an SnS-type monolayer of PbSnSeTe (Sn and Se above, Pb and Te below) (uniform polarization reversal at fixed lattice) was studied in PBEsol in Quantum ESPRESSO on VASP's geometries (remark: not checked against measurements), where its switching energy barrier equals 21.24 meV per 4-atom cell.
monolayer SnSiS2 in the SnS structure, Si and S on top, Sn and S at the bottom (coherent reversal path at constant lattice) was studied in HSE06 on r2SCAN+rVV10 geometries (remark: not checked against measurements; not at this method's own saddle), where its switching energy barrier equals 840.54 meV per 4-atom cell.